DFT results

- ZnCd3SSe2Te [Cm], +2% uniaxial strain along [010]: PET-OMat-S (machine-learned potential) lowest zone-center optical phonon frequency (negative if imaginary) 33.41 cm⁻¹
- TiSi2C3 [#156]: DFT-PBEsol lowest zone-center optical phonon frequency (negative if imaginary) 54.91 cm⁻¹
- hexagonal diamond Si [P63/mmc]: WC lowest zone-center optical phonon frequency (negative if imaginary) 90.80 cm⁻¹
- WMoIrCo [#47]: PET-OMat-S (machine-learned potential) lowest zone-center optical phonon frequency (negative if imaginary) 113.4 cm⁻¹